rev-vdW-DF2 gives one Nb atom on defect-free freestanding single-layer 1H-TaS$_{2}$ (where it lands) a net atomic charge of Nb from Bader analysis of 1.17 e, a Hirshfeld atomic spin moment, Nb of 0.00 Bohr magnetons, a total magnetization of 0 Bohr magnetons, a shortest Nb–S distance d$_{min}$ of 2.28 Å and a shortest Nb–Ta distance d$_{min}$ of 2.95 Å.
LAK ΔSCF on r2SCAN geometries gives a Ga atom (neighbours O at 1.83, 1.93, 2.10 and 2.13 Å; H at 1.63 Å; nearest metal Zn at 2.79 Å; 1.63 Å from the defect) at an O vacancy holding two H (charge 0; as two H on metals; the missing O was bonded to 2 In, 1 Ga and 1 Zn; nearest metals Ga at 1.7 Å, Zn at 2.1 Å, In at 2.5 Å, In at 2.8 Å and Ga at 2.9 Å) in InGaZnO$_{4}$ (amorphous, low density, 5.53 g/cm³) (remark: not checked against measurements; a learned potential made the glass) a gallium 2p core-level binding energy minus its mean value in the film without defects of -0.16 eV.
rev-vdW-DF2 gives the band of the symmetric N-H stretch of NH2 bonded to Mo (one mode per cell) at the reacting site after the step O-MoCl4* + NH3 → O-MoCl3(NH2)* + HCl (earlier: MoCl5 binds at O-H and loses Cl as HCl) on (101) surface of α-cristobalite SiO$_{2}$ with 4.9 Q³ silanols/nm² (1.6 nm² cell) (remark: the product may have lower forms) an average bond length for the stretching mode of 1.027 Å.
r2SCAN+rVV10 predicts that SiH3(NEt2) adsorbed on bare TiN(100) (coverage 0.86 per nm², intact) has a length of the shortest adsorbate-to-surface N-Ti bond of 2.49 Å, a length of the shortest adsorbate-to-surface H-Ti bond of 1.98 Å, a length of the shortest adsorbate-to-surface Si-N bond of 1.75 Å, a largest change in d(Si–H) from the free to the adsorbed molecule of 0.141 Å, a largest change in d(Si–N) from the free to the adsorbed molecule of 0.088 Å and a largest change in d(C–N) from the free to the adsorbed molecule of 0.026 Å.
rev-vdW-DF2 predicts that CH$_{2}$CN(ads) → CH$_{2}$(ads) + CN(ads) on IrSi(011) with Si termination, axes b < a < c (remark: this method missed its lab check; the barrier may be far too high, as the path may not begin at the reactant's lowest pose) has an activation barrier relative to the adsorbed reactant of 1.43 eV.
PBEsol on r2SCAN geometries predicts that Na interstitial in a-CaMgSi$_{2}$O$_{6}$ (charge +1, mean over cells) (remark: not checked against measurements; a learned potential made the glass) has an energy barrier to migrate 10 Å from the most stable site of 1.76 eV.
RPBE//rev-vdW-DF2 gives HF adsorbed on the Mo(110) surface precovered with 11.6 × 10^14 C atoms/cm² (1.12 nm² cell) (remark: the same calculation in rev-vdW-DF2 missed its lab check on clean surfaces; the surface itself rearranges; the layer rearranges into a lower form than its reference; an adsorbed state may be short-lived; the search may have missed a lower arrangement of the layer; may include a further rebuilding of the surface) an adsorption energy, with more negative values meaning stronger binding of -0.30 eV and a ΔE$_{ads}$ relative to the clean surface (positive = weaker adsorption) of -0.25 eV.
HSE06 gives Cr on Al's site in α-Al2O3 [R-3c] (net spin 2 μB at charge +1 and 3 μB at charge 0) (remark: such values missed their lab check) a PL FWHM (0 K, electron capture, initial charge +1) of 0.78 eV.
CCSD(T)//PBE0-D3(BJ) predicts that the gas-phase reaction Cd(OEt)2 → CdH(OEt) + MeCHO (remark: not checked against measurements) has a ΔH‡ (298 K), one step of 140.4 kJ/mol.
HSE06 on r2SCAN geometries gives a Zn atom (bonded to 4 O; 3.39 Å from the defect) at interstitial H (charge -1; as a hydroxyl; nearest metals Zn at 2.3 Å, Zn at 2.3 Å, In at 2.5 Å, Zn at 2.6 Å and Zn at 2.6 Å) in amorphous In-Zn-O with In:Zn = 1:5 (remark: such values missed their lab check; a learned potential made the glass; it may ionize in a larger cell; metals trap two of the electrons, and in HSE06 such forms are almost never as stable as charge +1; includes a lasting rearrangement of the glass; the sign means little, as η is near 1) a ⁶⁷Zn NQCC (C_Q) of -37.6 MHz.
RPBE predicts that β-MgPd$_{3}$ [No. 221] (remark: not checked against measurements) has a Fermi surface area (both spin channels included) of 36.0 Å⁻², a ⟨v$_{F}$⟩ of 5.62 ×10⁵ m/s and a density of states at the Fermi level of 1.05 states/(eV atom).
detailed balance with unit sticking on RPBE//rev-vdW-DF2 predicts that SiH$_{4}$(ads) on Mo$_{3}$Si(110) with Si termination (remark: the same calculation in rev-vdW-DF2 missed its lab check on binding energies) has a lg(k$_{des}$/s⁻¹) at T = 200 °C of 8.0, a lg(k$_{des}$/s⁻¹) at T = 300 °C of 9.4 and a lg(k$_{des}$/s⁻¹) at T = 400 °C of 10.4.
r2SCAN gives the asymmetric 33.6° grain boundary (-2 -13 5)/(-3 -3 2) (Σ33) in fcc Rh (remark: not checked against measurements) a grain boundary energy of 1.64 J/m2.
LAK ΔSCF on r2SCAN geometries predicts that an O atom (neighbours Ga at 1.86 Å (which has 4 O), In at 2.10 Å (5 O), In at 2.13 Å (6 O)) in non-crystalline In–Ga–Zn oxide with [In]:[Ga]:[Zn] = 2:2:1 (defect-free, quenched sample 5) (remark: not checked against measurements; a learned potential made the glass) has an oxygen 1s core-level binding energy minus its mean value in the film without defects of -0.11 eV.
r2SCAN+rVV10//rev-vdW-DF2 gives Co(tmeda)Cl adsorbed on Si-terminated CoSi2(111) (tmeda: tetramethylethylenediamine) (remark: the same calculation in rev-vdW-DF2 missed its lab check; some starts fell apart, so it may be short-lived) a ΔE$_{form}$, energy zero set by solid Co and CH$_{4}$, NH$_{3}$, HCl and H$_{2}$ gases of 3.70 eV.
r2SCAN+rVV10 predicts that SiH2Cl2 adsorbed on hydroxylated wurtzite ZnO(0001), with 5.6 bridging OH per nm² (coverage 0.92 per nm², intact) (remark: the slab has an unscreened polarization field; at best metastable, as a reacted form is lower in r2SCAN+rVV10; a bond of the surface opens) has a Bader net charge on the adsorbed molecule or its fragments of 0.07 e and a VL shift upon adsorption of 1.75 eV.
binary-encounter-Bethe (BEB) theory on Hartree-Fock orbitals with an ωB97M-V threshold predicts that gaseous GeH(OH)3 (name: trihydroxygermane) (remark: not checked against measurements) has a σ$_{ion}$ (total, electron impact, 12 eV) of 0.0304 Å², a σ$_{ion}$ (total, electron impact, 15 eV) of 0.392 Å², a σ$_{ion}$ (total, electron impact, 20 eV) of 1.86 Å², a σ$_{ion}$ (total, electron impact, 30 eV) of 4.54 Å², a σ$_{ion}$ (total, electron impact, 50 eV) of 7.10 Å² and a σ$_{ion}$ (total, electron impact, 70 eV) of 7.96 Å².
r2SCAN+rVV10 gives the reaction H(g) + H* → H2(g) (abstraction by a radical) at a surface Si atom on hydrogen-passivated silicon (110) surface (1.25 nm² cell) a change in zero-point energy from the separated reactants to the separated products of 0.06 eV.
optB88-vdW//r2SCAN+rVV10 predicts that the reaction Ru(tmm)(CO)3 → C7H5O3Ru* + H* (by C-H scission; Ru(tmm)(CO)3 = tricarbonyl(trimethylenemethane)ruthenium) at a full inhibitor layer of C6H6 (bound by C6H6 → C6H6*; 2.5 per nm²) on bare (0001) face of ruthenium (1.57 nm² cell) (remark: not checked against measurements; includes a rearrangement of the surface; the inhibitors move aside, over an unknown barrier) has an energy of the adsorbed products relative to the separated reactants of -1.91 eV.
ωB97X-D3(BJ) predicts that the metathesis reaction SiH(CH$_{3}$)$_{3}$ + BH$_{3}$ → SiH$_{2}$(CH$_{3}$)$_{2}$ + BH$_{2}$CH$_{3}$ in the gas phase has a distance between the newly bonded Si and H atoms in the first product of 1.49 Å, a MBO of the newly formed Si–H bond in product 1 of 0.95, a Hirshfeld atomic charge of silicon in product 1 of 0.34 e, a length of the newly formed B–C bond in the second product of 1.56 Å, a B–C Mayer bond order in the second product (new bond) of 1.16 and a charge on the boron centre in the second product by Hirshfeld partitioning of 0.18 e.
HISS gives oxygen vacancy (V_O) close to the interface between amorphous SiO$_{2}$ and amorphous InGaZnO$_{4}$ (3.1 Å into the amorphous InGaZnO4 from interface 2) (remark: one site in one model; the glass itself may hold the carrier; a lower structure may be missing; the same calculation in HSE06 missed its lab check) a Fermi level above the amorphous InGaZnO$_{4}$ VBM at which charge states +2 and 0 have equal formation energy of 2.94 eV.
PBEsol on HSE06 geometries predicts that N$_{i}$ in m-ZrO$_{2}$ (charge +2, spin 1/2, about C1 symmetry, nucleus: Zr with 7 O at 2.04 to 2.46 Å, 3.3 Å from the atom with the most spin) (remark: the isotropic part is numerically unsure by about 3 MHz; the isotropic part lacks core polarization) has a ⁹¹Zr Fermi contact term A$_{iso}$ of -8.95 MHz.
optB88-vdW//rev-vdW-DF2 gives CH$_{3}$I* on Al/Rh-terminated RhAl(110) (remark: the same calculation in rev-vdW-DF2 missed its lab check) an adsorption energy, with more negative values meaning stronger binding of -0.92 eV and a ΔE$_{f}$ (vs. CH$_{4}$(g), HI(g), H$_{2}$(g)) of -0.28 eV.
r2SCAN predicts that a regular Si-Si bond with added 2 H near the interface of nitrided SiO2 on Si(001) (1.2 Å into the Si from interface 1) (remark: one site in one model; not checked against measurements) has a total detachment energy of 2 H to free atoms at unchanged charge state 0 of 4.89 eV, a binding energy (positive if bound) relative to 2 free H atoms (Fermi level at the VBM of Si) of 4.89 eV, a binding energy (positive if bound) relative to 2 free H atoms (Fermi level at mid-gap of Si) of 4.89 eV and a binding energy (positive if bound) relative to 2 free H atoms (Fermi level at the CBM of Si) of 4.89 eV.